Formula	Space group	Method	Remark	Aggregate shear-wave velocity V_S [km s⁻¹]	θ_D^el [K]
Ge2Sn2SeSTe2	Pm	PET-OMAD-S (machine-learned potential)	-	1.827	205.3
TaTiCoRu5	Pm	SevenNet-0 (machine-learned potential)	-	1.786	248.9
Mg5Se2S2Te	Cm	PET-OMAD-S (machine-learned potential)	-	3.270	395.9
LaCoNiP2	I-4m2	PBEsol	-	2.591	346.8
GaScInN3	Cc	PET-OMat-S (machine-learned potential)	-	3.267	450.5
OsRu2Pd4	C2/m	PET-MAD-S 1.6 (machine-learned potential)	-	2.652	363.9
Ag10CuAu3	Pm	EAM (force field)	-	1.619	212.7
Y6TaNbO14	C2	r2SCAN	-	3.811	532.0
Zn4Si3GeO12	P-1	MACE-MPA-0 (machine-learned potential)	-	4.572	731.6
Sc2Ag2Ti2Se7S	Cm	PET-OMAD-S (machine-learned potential)	-	1.978	234.9
Cu4Ge2SeS5	P1	SevenNet-0+D3(BJ) (machine-learned potential)	-	1.921	244.7
ScTi5Zn7	R3m	MACE-MPA-0 (machine-learned potential)	-	2.583	342.1
Cs2BaZnCdS4	Cm	PET-OMat-S (machine-learned potential)	-	1.564	162.3
Sc6Zn2CS	C2/m	PET-MAD-S 1.6 (machine-learned potential)	-	3.314	409.6
CrPd8	I4/mmm	PBEsol	not the ground state	2.362	325.7
Pt10LiPdAg4	Cmmm	PET-OMat-S (machine-learned potential)	-	1.761	235.4
Mg4CdHgZn2Se8	Pm	MACE-MPA-0 (machine-learned potential)	-	1.966	218.5
Hg2SiGeO6	R-3	MACE-MPA-0 (machine-learned potential)	-	2.872	433.7
Mn3Fe9Co2Ni	Cm	MEAM (force field)	-	2.482	366.6
Ta6MoW4Co	Imm2	PET-OMat-S (machine-learned potential)	-	2.230	292.0
Ag7CuAu	Cm	PET-OMat-S (machine-learned potential)	-	1.455	189.5
FeCu4SeS3	Cm	MACE-MPA-0 (machine-learned potential)	-	2.537	323.6
Pd4Ag2Au	C2	EAM (force field)	-	1.767	238.1
MnW3B8	Pm	SevenNet-l3i5 (machine-learned potential)	-	3.471	555.9